DFT results

reaction Ru(EtCp)(dmpd)* → Ru(dmpd)* + (EtCp)* on Ru(0001) precovered with 5.0 H per nm², 1.59 nm² cell, dmpd: 2,4-dimethylpentadienyl by rev-vdW-DF2 (remark: this method missed its lab check on clean surfaces' barriers; the search may have missed a lower arrangement of the layer; DFT didn't follow the whole path; the saddle is mainly another motion than the bond's breaking; the clean surface's value is doubtful) -> E<sub>TS</sub>(covered) − E<sub>TS</sub>(clean), both relative to the gas phase 0.20 eV